The point defect N_i in InGaZnO4 in P2/m (Ga and Zn ordered in rows, charge +1, spin 1, about Cs symmetry, nucleus: O with 1 N at 1.24 Å, 1 Ga at 2.11 Å and 1 In at 2.31 Å, 1.24 Å from the atom with the most spin) was studied in r2SCAN on HSE06 geometries (remark: this charge is never the stable one), where its quadrupole coupling eQVzz/h of ¹⁷O equals -6.78 MHz and its net spin on the atom (in its Voronoi cell) equals 0.537 electrons.
a 5-layer stack of MoS2 in AbA CaC AcA CaC AbA stacking (sites lettered from the bottom, anions in capitals) was studied in HSE06 on r2SCAN+rVV10 geometries (remark: not checked against measurements), where its mean electrostatic potential at layer 2's atoms minus layer 1's (from the bottom) equals 56.5 mV, its mean electrostatic potential at layer 3's atoms minus layer 2's (from the bottom) equals -0.1 mV, its mean electrostatic potential at layer 4's atoms minus layer 3's (from the bottom) equals 0.1 mV and its mean electrostatic potential at layer 5's atoms minus layer 4's (from the bottom) equals -56.5 mV.
Within ωB97M-V/SMD//B3LYP-D4, the aqueous-phase attack of the HF2⁻ ion that cleaves the Si–N bond of Si(NHSiH3)(OH)2-NHSiH3 (a cluster representing silicon nitride) (microsolvated by 3 extra waters, 1 mol/L etchant, associative route) (remark: this method missed its lab check; the change with temperature is unreliable; ωB97M-V's Si-N barriers are far below those from measured etch rates) is found to have a Gibbs energy barrier at 80 °C (largest rise from the reactants or any minimum reached first) of 66.1 kJ/mol and a log10 of the Eyring rate per bond in s⁻¹ (80 °C, 1 mol/L of etchant) of 3.1.
Within transition-state theory on r2SCAN+rVV10, the reaction Ru(dmbd)(CO)3 → Ru(CO)3* + dmbd* (Ru(dmbd)(CO)3 = tricarbonyl(2,3-dimethylbutadiene)ruthenium) at a full inhibitor layer of butanal (bound by butanal → C4H7O* + ½ H2; 5.6 per nm²) on clean (100)-oriented TiN surface (10 Pa gas pressure, 1.78 nm² cell) (remark: not checked against measurements; from a constrained structure, not a true saddle; the final products' energy is unknown; the inhibitors move aside, over an unknown barrier; with estimated vibrations) is found to have a log10 of the net rate per site in s⁻¹, ignoring competing reactions (150 °C) of -62.2, a log10 of the net rate per site in s⁻¹, ignoring competing reactions (250 °C) of -51.0 and a log10 of the net rate per site in s⁻¹, ignoring competing reactions (350 °C) of -43.3.
Within transition-state theory on HSE06-D3(BJ)//r2SCAN+rVV10 with a ωB97M-V cluster correction, the etch step Cl2(g) → Cl (on its neighbour Si) + Cl (on the site's own Si), with the surface's Si-Si (the named bond) parted (the first reaction of Cl2 near the Si-Si dimer bond of (*Si)2(*SiH)SiH) on Si(100)-(2×1), with one H on each dimer atom (1.18 nm² cell) (remark: r2SCAN+rVV10 missed its lab check on barriers; another bond may react more easily) is found to have a log10 of the rate of crossing the barrier in s⁻¹ (from the gas at 1 Torr, per free site, 25 °C) of -8.6, a log10 of the rate of crossing the barrier in s⁻¹ (from the gas at 1 Torr, per free site, 250 °C) of -3.6, a log10 of the rate of crossing the barrier in s⁻¹ (from the gas at 1 Torr, per free site, 600 °C) of -0.9, a log10 of the rate constant of crossing the barrier in s⁻¹ (from the adsorbed state, 25 °C) of -2.1 and a log10 of the rate constant of crossing the barrier in s⁻¹ (from the adsorbed state, 250 °C) of 4.0.
gaseous CoOF2⁻ (quintet, anion of: difluorooxocobalt) was studied in ωB97X-D3(BJ), where its zero-point energy equals 0.153 eV.
Within r2SCAN, ordered Mg0.5Zn0.5Ag in Fm-3m (geometry optimized at the r²SCAN level) is found to have a product ρλ of resistivity and mean free path (constant mean free path) of 8.81 ×10⁻¹⁶ Ω m².
Within r2SCAN ΔSCF on r2SCAN+rVV10 geometries, an N atom (in a molecule with no bond to the surface; bonded to H, N and C) of intact adsorbed benzotriazole on amorphous SiO2 surface with OH at an areal density of 4.1 nm⁻² (θ = 0.69 nm⁻²) (remark: its lab check passed, but had no case like this; one small patch, and a learned potential made the glass; the surface is metastable, as it has a lower form) is found to have a core-level N 1s binding energy (from the vacuum level of the adsorbate-free surface, calibrated to one measured line) of 407.00 eV.
initially bare Cu(111), after adsorbing 13.7 S per nm² (0.66 nm² cell) was studied in r2SCAN+rVV10 (remark: a rebuilt layer, which a real surface needn't reach), where its mean Bader charge before the modification (lifted surface Cu bonded to 2 S of the added atoms) equals -0.03 e, its mean Bader charge after the modification (lifted surface Cu bonded to 2 S of the added atoms) equals 0.40 e, its mean length of the intact back bonds to Cu before the modification (lifted surface Cu bonded to 2 S of the added atoms) equals 2.518 Å and its mean length of the intact back bonds to Cu after the modification (lifted surface Cu bonded to 2 S of the added atoms) equals 2.628 Å.
V_O in amorphous In-Ga-Zn-O (In:Ga:Zn = 1:3:2 at. ratio) (N = 168 atoms, sample 4) was studied in DD-PBE0 + transition-state theory with r2SCAN prefactors (remark: a learned potential made the glass; not checked against measurements; corrected for the glass's own relaxation), where its log10 of the defect's diffusivity in cm²/s (charge +2, at 100 °C) equals -22.7, its log10 of the defect's diffusivity in cm²/s (charge +2, at 200 °C) equals -18.1, its log10 of the defect's diffusivity in cm²/s (charge +2, at 300 °C) equals -15.1 and its log10 of the defect's diffusivity in cm²/s (charge +2, at 400 °C) equals -13.0.
Within r2SCAN + Boltzmann transport with a constant mean free path, SrAl2H2 in P-3m1 (geometry optimized at the r²SCAN level) (remark: this method missed its lab check; the mean Hall coefficient's sign depends on the scattering that is assumed) is found to have an ordinary weak-field Hall coefficient at 295 K (negative if electron-like) (field along a) of -93.6 ×10⁻¹⁰ m³/C, an ordinary weak-field Hall coefficient at 295 K (negative if electron-like) (field along c) of 35.3 ×10⁻¹⁰ m³/C and an ordinary weak-field Hall coefficient at 295 K (negative if electron-like) (averaged over directions) of -50.6 ×10⁻¹⁰ m³/C.
Y,Ta-codoped polar orthorhombic HfO2 (Pca2₁) with 6.25% Y and 6.25% Ta on the cation sites (unstressed, one Hf28Y2Ta2O64 special quasi-random structure, single-domain, long axis labelled 1, positive 3 along the polarization relative to the fluorite parent phase) was studied in PBEsol (remark: not checked against measurements), where its elastic constant C11 equals 379 GPa, its elastic constant C22 equals 391 GPa, its elastic constant C33 equals 379 GPa, its elastic constant C23 equals 130 GPa, its elastic constant C13 equals 117 GPa and its elastic constant C12 equals 149 GPa.
Within CCSD(T)//ωB97X-D3(BJ), the gas-phase dissociative ionization e⁻ + MoHF4 → MoHF3⁺ + F + 2 e⁻ (remark: not checked against measurements) is found to have a thermochemical threshold energy at 0 K of 13.38 eV.
Within r2SCAN+rVV10, the reaction N-H* + SiH3(NSi2H6) → N-SiH2(NSi2H6)* + H2 (first ligand exchange) on β-Si3N4(0001) surface with 6.0 NH2/nm² and 6.0 NH/nm² (A = 1.50 nm² per surface cell) (remark: this method missed its lab check on barriers) is found to have an activation barrier (from the adsorbed state) of 1.18 eV, a transition-state energy (relative to the separated reactants) of 0.70 eV and a reverse barrier (from the adsorbed products) of 1.39 eV.
a vacancy of Se beside a vacancy of Se in the same plane in free-standing monolayer 1T-PtSe2 was studied in HSE06 (remark: depends on the cell's size; not checked against measurements), where its binding energy (positive if they attract) (between neutral defects) equals -0.06 eV.
Within CCSD(T)//ωB97X-D3(BJ), the dissociative (e,2e) ionization of gas-phase Ir(CO)(N2) to CO⁺ and neutral Ir(N2) (remark: not checked against measurements) is found to have a thermochemical threshold energy at 0 K of 16.82 eV.
Within HSE06 on r2SCAN+rVV10 geometries, a T-phase (P42/nmc) HfO2 (001) film with 6 layers of metal ions and vacuum on both sides (Miller indices referred to a 3.6 × 3.6 × 5.2 Å cell, under -1.5% biaxial strain, clean surfaces) (remark: not checked against measurements; the k-mesh can miss a band edge) is found to have an ionisation energy (mean of both faces) of 8.63 eV, an electron affinity (mean of both faces) of 3.12 eV and a theoretical band gap (counting any surface states) of 5.50 eV.
Within ωB97M-V/SMD//B3LYP-D4, the aqueous cleavage of the Ge-O bond of Ge(OH)3-OSiH3 (a cluster model of SiGe's oxide) by acid hydrolysis with H3O⁺ (3 further explicit waters, etchant at 1 mol/L, associative path) (remark: this method missed its lab check; probably too high, as the hydronium must stay beside the bond) is found to have an electronic energy of the reactant complex relative to the separated reactants of -40.4 kJ/mol, an electronic energy of the first transition state relative to the separated reactants (Ge-O forms) of -28.2 kJ/mol, an electronic energy of the first intermediate relative to the separated reactants (adduct) of -39.1 kJ/mol, an electronic energy of the second transition state relative to the separated reactants (H transfer) of -16.5 kJ/mol, an electronic energy of the second intermediate relative to the separated reactants (adduct) of -22.1 kJ/mol and an electronic energy of the third transition state relative to the separated reactants (Ge-O breaks and H transfer) of -4.6 kJ/mol.
one hafnium atom on an unsupported 1H-MoS2 monolayer with two neighbouring columns of sulfur removed was studied in r2SCAN+rVV10 (remark: not checked against measurements; a trap on the path costs more to leave; leaving the opening costs more), where its barrier to pass through the sheet from where it lands equals 2.24 eV.
the gas-phase dissociation Ru(acac)(CO)2⁺ → Ru(CO)2⁺ + acac (acac: acetylacetonato) was studied in ωB97M-V//ωB97X-D3(BJ) (remark: not checked against measurements), where its dissociation energy at 0 K equals 4.12 eV.
Within LAK + Landauer transport, two hcp ruthenium(0001) electrodes joined by 7 silicon atoms per square nanometre (sequence from the lowest layer up, close-packed atomic rows parallel to each other) (remark: the same calculation in r2SCAN missed its lab check on sharp joins of pure metals; an idealized interface; a lower structure may exist) is found to have a specific resistance of 0.762 fΩ m², a mean electron reflection probability of 56.6 % and a Landauer conductance per area of 0.7419 ×10¹⁵ S/m².
An O atom (of a hydroxyl; neighbours In at 2.17 Å (which has 5 O), In at 2.29 Å (6 O), In at 2.37 Å (6 O); H at 0.986 Å; 0.99 Å from the defect) at interstitial H (charge +1; as a hydroxyl; nearest metals In at 2.5 Å, Ga at 2.7 Å, In at 2.7 Å, In at 2.8 Å and In at 3.1 Å) in amorphous oxide with a metal composition of In:Ga:Zn = 2:1:1 was studied in LAK ΔSCF on r2SCAN geometries (remark: a learned potential made the glass; without the cell's charged background, about 0.2 eV higher per unit of positive charge), where its core-level O 1s binding-energy shift (relative to its element's mean in the defect-free film) equals 1.86 eV.
the gas-phase dissociative electron attachment e⁻ + InMe(SH) → InMe + SH⁻ was studied in B2GP-PLYP-D3(BJ)//ωB97X-D3(BJ) (remark: not checked against measurements), where its thermochemical threshold energy at 0 K equals -0.39 eV.
An O atom (bonded to 3 In and 1 Ga at 1.97 to 2.26 Å) in amorphous oxide with a metal composition of In:Ga:Zn = 10:1:1 (defect-free, melt-quenched sample 3) was studied in r2SCAN with semicore states (remark: such values missed their lab check; a learned potential made the glass), where its quadrupole coupling C_Q of ¹⁷O equals 1.59 MHz.
Si on Ca's site in CaF2 in Fm-3m was studied in r2SCAN, where its unpaired electrons (charge +2) equals 0.0, its unpaired electrons (charge 0) equals 0.0, its unpaired electrons (charge -1) equals 1, its unpaired electrons (charge -2) equals 0.0, its unpaired electrons (charge -3) equals 1 and its unpaired electrons (charge -4) equals 0.0.
Within r2SCAN-D4//ωB97X-D3(BJ), gaseous PtCl(CO)⁺ (singlet, cation of: carbonylchloroplatinum) is found to have an electronic energy of the triplet relative to the singlet of 0.51 eV.
Within harmonic transition-state theory on rev-vdW-DF2, the bond scission of adsorbed MoH(CO)3 that gives Mo(CO)3* and H* on molybdenum (110) (remark: this method missed its lab check on barriers) is found to have a log10 of the forward rate constant in s⁻¹ (200 °C) of 10.4, a log10 of the forward rate constant in s⁻¹ (300 °C) of 10.9, a log10 of the forward rate constant in s⁻¹ (400 °C) of 11.3 and a log10 of the backward rate constant in s⁻¹ (300 °C, per site at unit coverages) of 6.8.
Within RPBE//rev-vdW-DF2, the reaction Ir(MeCp)(chd)* → Ir(cyclo[C(CH2)CHCHCHCH])(chd)* + H* on Ir(111) (chd: 1,3-cyclohexadiene) (remark: the reactant is unbound in this method, so this means little) is found to have an activation barrier from the adsorbed reactant of 0.58 eV.
Within PBE0-D3(BJ)//ωB97X-D3(BJ), dissociative ionization of gaseous ZrBr by electron impact to give Zr + Br⁺ + 2 e⁻ (remark: not checked against measurements; includes a large, rough spin-orbit shift; a ground state's spin is unsure; an atom's spin-orbit lowering may be too small) is found to have a thermochemical threshold energy at 0 K of 16.13 eV.
Si(OH)-Si bond cleavage on model Si(100) (under the dimer of a Si9 cage, H caps, etchant: HF2⁻, solvent: water) (microsolvated by 3 extra waters, 1 mol/L etchant, associative route) was studied in ωB97M-V/C-PCM//B3LYP-D4 (remark: this method missed its lab check), where its Gibbs energy barrier at 25 °C (largest rise from the reactants or any minimum reached first) equals 57.0 kJ/mol and its log10 of the Eyring rate per bond in s⁻¹ (25 °C, 1 mol/L of etchant) equals 2.8.
Si2Cl6 adsorbate on a clean TiO2(101) substrate (anatase phase) (molecular adsorbate, areal density 0.86 nm⁻²) was studied in r2SCAN+rVV10 (remark: not checked against measurements; at best metastable, as a reacted form is lower in r2SCAN+rVV10), where its adsorption energy (negative if bound) equals -0.85 eV.
the first transition state in the aqueous cleavage of the Ge-Ge bond of GeH2(GeH3)-GeH3 (a cluster model of germanium) by OH⁻ (3 further explicit waters, etchant at 1 mol/L, direct path with no adduct; at this point: Ge-O forms, Ge-Ge breaks and H transfer) was studied in B3LYP-D4/C-PCM (remark: the vibrations don't confirm a saddle), where its Ge-Ge distance (bond to the leaving group) equals 3.118 Å, its magnitude of the imaginary frequency equals 28 cm-1, its Ge-O distance (forming bond) equals 1.932 Å and its angle between the forming bond and the bond to the leaving group equals 175 degrees.